DFT results

Be15GaSn16P32 (No. 81), (112)-oriented surface by r²SCAN → E_surf 0.94 J m-2